Calculated properties

Compound	Space group	Functional	Theoretical bandgap energy [eV]
cubic ordered Sn₀.₂₅Ge₀.₇₅Se	Pm3̄m, cubic	HSE03	0.00